When NaBr(100)/Li₃N(10-10) is calculated with r2SCAN+rVV10 with HSE06 band edges, the valence offset (film less substrate) is -3.33 eV and the conduction offset (film less substrate) is 0.00187 eV.
When NaI(100)/ZnTe(110) is calculated with r2SCAN+rVV10 with HSE06 band edges, the valence offset (film less substrate) is -1.30 eV and the conduction offset (film less substrate) is 1.14 eV.
We ran r2SCAN+rVV10 with HSE06 band edges on P63mc AlN(10-10) on I41/a CaMoO4(101), fit 2 and found that its valence offset (film less substrate) is 2.00 eV and its conduction offset (film less substrate) is 2.83 eV.
When P63/mmc BN(0001) on R-3m CdCl2(0001), fit 2 is calculated with r2SCAN+rVV10 with HSE06 band edges, the valence offset (film less substrate) is 1.80 eV and the conduction offset (film less substrate) is 2.46 eV.
When Rb₂PtCl₆(111)/Tl₂PtCl₆(111) is calculated with r2SCAN+rVV10 with HSE06 band edges, the valence offset (film less substrate) is -0.394 eV and the conduction offset (film less substrate) is 0.0607 eV.
We ran r2SCAN+rVV10 with HSE06 band edges on Fm-3m KBr(100) on Fm-3m LuN(100) and found that its valence offset (film less substrate) is -3.53 eV and its conduction offset (film less substrate) is 0.922 eV.
We ran r2SCAN+rVV10 with HSE06 band edges on BaS(100)/Si₂CN₄(100) and found that its valence offset (film less substrate) is 0.157 eV and its conduction offset (film less substrate) is -2.55 eV.
We ran r2SCAN+rVV10 with HSE06 band edges on SrO(100)/LiRhO₂(0001) and found that its valence offset (film less substrate) is -0.266 eV and its conduction offset (film less substrate) is 1.13 eV.
We ran r2SCAN+rVV10 with HSE06 band edges on InGaP₂(100) [zincblende (110)]/Lu₂Sn₂O₇(110) and found that its valence offset (film less substrate) is 2.46 eV and its conduction offset (film less substrate) is -0.212 eV.
We ran r2SCAN+rVV10 with HSE06 band edges on BiI₃(0001)/Ag₂ZnSiS₄(010) and found that its valence offset (film less substrate) is -0.304 eV and its conduction offset (film less substrate) is -1.28 eV.
When MgF₂(100)/La₂Hf₂O₇(110) is calculated with r2SCAN+rVV10 with HSE06 band edges, the valence offset (film less substrate) is -3.80 eV and the conduction offset (film less substrate) is -0.0743 eV.
We ran r2SCAN+rVV10 with HSE06 band edges on P42/mnm MgF2(110) on Fm-3m CdF2(110) and found that its valence offset (film less substrate) is -0.650 eV and its conduction offset (film less substrate) is 3.76 eV.
We ran r2SCAN+rVV10 with HSE06 band edges on CdGeAs₂(110)/ZnSnAs₂(110) and found that its valence offset (film less substrate) is -0.00867 eV and its conduction offset (film less substrate) is -0.198 eV.
We ran r2SCAN+rVV10 with HSE06 band edges on SrCaSn(100)/MgSe(100) and found that its valence offset (film less substrate) is 2.49 eV and its conduction offset (film less substrate) is 0.574 eV.
When Fm-3m BaF2(110) on R-3m CuCrO2(1-102) is calculated with r2SCAN+rVV10 with HSE06 band edges, the valence offset (film less substrate) is -3.26 eV and the conduction offset (film less substrate) is 2.31 eV.
We ran r2SCAN+rVV10 with HSE06 band edges on LiF(100)/TmNiSb(100) (remark: 4f levels left out) and found that its valence offset (film less substrate) is -6.80 eV and its conduction offset (film less substrate) is 4.67 eV.